Sc2SiSe (space group I41/amd, #141) was studied in r²SCAN+rVV10 (remark: the crystal is unstable), where its energy released on O2 uptake equals 13.10 eV per molecule.
Within r²SCAN+rVV10, MgCdSeS (space group P3m1, #156) (remark: the crystal is unstable) is found to have an energy released on O2 uptake of 6.06 eV per molecule.